First-principles data

At the HISS level, Sr<sub>Ga</sub> in beta-Ga<sub>2</sub>O<sub>3</sub> [C2/m, #12] (gallium site having 6 oxygen neighbours, mean distance 2.00 Å, excess of spin-up over spin-down worth 1 μB at charge 0 and 0 μB at charge -1) (remark: the same atoms are lower as another defect; such barriers missed their lab check, and real ones can be far lower) shows a classical electron capture barrier at charge 0 from the configuration coordinate diagram of 0.97 eV and a Marcus activation energy for electron capture by the defect in charge state 0 of 1.22 eV. According to HISS, the oxygen vacancy near the interface between a HfO<sub>2</sub>/SiO<sub>2</sub> stack and Si<sub>0.75</sub>Ge<sub>0.25</sub>(001) strained to the silicon lattice (0.3 Å into the Si0.75Ge0.25 from interface 1, the upper (001) face of Si0.75Ge0.25 against SiO2, total charge 0, reaction: Si-Si + H2S → Si-SH + H-Si) (remark: one path at one site in one model; an end point may not be fully relaxed; the path dips below its end; not checked against measurements) has a total-energy change from initial to final state of 1.47 eV. At the rev-vdW-DF2//r²SCAN+rVV10 level, the reaction Zn* + 2 F* + Hhfac(g) → Zn vacancy + ZnF(hfac)(g) + HF(g) at a top Zn atom (originally bonded to 5 F) on (101) ZnF<sub>2</sub> surface (1.32 nm² supercell) (remark: r2SCAN+rVV10 missed its lab check on which materials etch) shows an overall reaction energy, normalised to the number of atoms removed of 2.64 eV. At the HSE06 ΔSCF level, an O atom (bonded to 4 Hf at 2.09 to 2.26 Å; 2.1 Å from the defect's centre; 5.2 Å into the monoclinic HfO2 from the interface) at interstitial H (charge -1; 4.5 Å into the monoclinic HfO2 from the interface) in a stack of m-HfO<sub>2</sub>(001)/a-SiO<sub>2</sub> heterostructure (remark: atoms' shifts narrowly missed their lab check; one small model of the interface) shows a ΔBE (O 1s, same atom, with defect minus without) of -0.63 eV. According to HSE06 (partly with r²SCAN force constants) + T-matrix and Boltzmann transport, Al<sub>C</sub> in 4H-SiC (Al_C(h) in 4H, charge state +3, 2 unpaired e⁻, off-center, interstitial–vacancy-pair-like, phonon scattering by free carriers omitted, N = 1×10^20 cm^-3) (remark: the same calculation in r2SCAN missed its lab check on dopants that give free carriers; the defect's scattering is probably a little low; leaves out scattering by the defect's spin or reorientation; from a small supercell, whose images affect the defect strongly) has a ⟨τ<sub>ph</sub>-def⁻¹⟩ at 2 THz (IFC perturbation only) of 1.0 ns⁻¹, a ⟨τ<sub>ph</sub>-def⁻¹⟩ at 3 THz (IFC perturbation only) of 7.0 ns⁻¹, a ⟨τ<sub>ph</sub>-def⁻¹⟩ at 4 THz (IFC perturbation only) of 41 ns⁻¹, a ⟨τ<sub>ph</sub>-def⁻¹⟩ at 6 THz (IFC perturbation only) of 370 ns⁻¹, a ⟨τ<sub>ph</sub>-def⁻¹⟩ at 8 THz (IFC perturbation only) of 190 ns⁻¹ and a ⟨τ<sub>ph</sub>-def⁻¹⟩ at 12 THz (IFC perturbation only) of 180 ns⁻¹. According to r²SCAN ΔSCF on r²SCAN+rVV10 geometries, a surface O atom (bonded to H and Zn, and to C of the adsorbate; donating an H bond to O; 0.6 Å above the adsorbate-free surface's top heavy atom) beside intact adsorbed HCOOH on hydroxylated (0001) surface of wurtzite ZnO with 5.6 bridging OH groups per nm² (surface coverage 0.92 nm⁻²) (remark: the slab has an unscreened polarization field; the slab's own field lowers the top's lines by roughly 0.2 eV against the substrate's; at best metastable, as a reacted form is lower; a bond of the surface opens) has an E<sub>B</sub>(O 1s) (adsorbate-free surface E<sub>vac</sub> = 0, calibrated to one experimental line) of 535.79 eV, an O 1s chemical shift referenced to the substrate's own O 1s line of 2.51 eV and an initial-state contribution to the substrate-referenced oxygen 1s binding-energy shift of 1.24 eV. According to HSE06 on r²SCAN geometries, a Ga atom (bonded to 4 O; 3.99 Å from the defect) at interstitial H (charge +1; as a hydroxyl; nearest metals Ga at 2.4 Å, Zn at 2.6 Å, Zn at 2.6 Å, Ga at 2.6 Å and Zn at 2.7 Å) in amorphous gallium zinc oxide with an atomic Ga:Zn ratio of 1:1 (remark: such values missed their lab check; a learned potential made the glass) has a ⁷¹Ga quadrupole coupling C_Q (eQV_zz/h) of 23.4 MHz. According to r²SCAN molecular dynamics, the recoil ejection of MoN from the surface of initially bare Mo(110), then modified (added N: 1.2 per nm²) (kick along the outward normal to the group MoN as a whole with ligands that it shared with its neighbours, which has 10 Mo-Mo and 3 N-Mo bonds to the surface and whose Mo lies 1.10 Å below the highest atom, 0.84 nm² cell at 0 K, one trajectory after a recoil of 9.319 eV, the departing fragment being the kicked atoms with any ligands that hung on them, less any that have broken away) has a m<sub>sph</sub> of the departing fragment at t = 14.29 fs of 0.00 μ_B, a m<sub>sph</sub> of the departing fragment at t = 28.73 fs of 1.95 μ_B, a m<sub>sph</sub> of the departing fragment at t = 46.93 fs of 2.97 μ_B, a m<sub>sph</sub> of the departing fragment at t = 63.65 fs of 2.91 μ_B, a m<sub>sph</sub> of the departing fragment at t = 83.3 fs of 3.18 μ_B and a m<sub>sph</sub> of the departing fragment at t = 114.18 fs of 4.34 μ_B. At the ωB97X-D3(BJ) level, the gas-phase protolysis MnCp2 + HCl → MnCpCl + CpH (remark: a ground state's spin is unsure) shows an activation entropy at 298 K and 1 bar (from separated reactants, sextet path) of -140.5 J/(mol K) and a zero-point contribution to the activation enthalpy (from separated reactants, sextet path) of 2.9 kJ/mol. According to transition-state theory on HSE06-D3(BJ)//r²SCAN+rVV10 with a ωB97M-V cluster correction, the reaction O-H* + WF6 → O-WF5* + HF (first ligand exchange) on Si<sub>0.5</sub>Ge<sub>0.5</sub>(100) with OH-terminated Si and H-terminated Ge on every dimer, on alternate sides of the row (1.22 nm² supercell) (remark: r2SCAN+rVV10 missed its lab check on barriers; one random arrangement of the alloy) has a log₁₀ of the rate of crossing the barrier from the gas, per free site, in s⁻¹, at p = 1 Torr and T = 100 °C of -0.8, a log₁₀ of the rate of crossing the barrier from the gas, per free site, in s⁻¹, at p = 1 Torr and T = 200 °C of -0.5, a log₁₀ of the rate of crossing the barrier from the gas, per free site, in s⁻¹, at p = 1 Torr and T = 300 °C of -0.3, a log₁₀ of the rate of crossing the barrier from the gas, per free site, in s⁻¹, at p = 1 Torr and T = 400 °C of -0.1, a log10(k/s⁻¹) from the adsorbed state at 100 °C of 4.2 and a log10(k/s⁻¹) from the adsorbed state at 200 °C of 6.1. At the PBEsol ΔSCF on r²SCAN+rVV10 geometries level, an Al atom (in C2H6Al; bonded to 2 C, and to Ge of the surface) of the adsorbed product of the step Ge-H* + AlMe3 → Ge-AlMe2* + CH4 on H–Ge(100)(2×1) with one Ge–H bond per dimer atom (surface coverage 0.78 nm⁻²) (remark: not checked against measurements; the product may have lower forms) shows an Al 2p3/2 CLS (ref. Al bonded to 3 C in TMAl gas) of -1.37 eV. According to DFT-r2SCAN, a Zn atom (bonded to 4 O; 3.05 Å from the defect) at interstitial H (charge +1; as a hydroxyl; nearest metals Zn at 2.3 Å, Zn at 2.4 Å, Zn at 2.6 Å, Zn at 2.6 Å and Zn at 2.6 Å) in amorphous indium zinc oxide with an atomic In:Zn ratio of 1:2 (remark: such values missed their lab check; a learned potential made the glass) has a ⁶⁷Zn NQCC (C_Q) of 28.1 MHz and a quadrupole asymmetry parameter η of 0.27.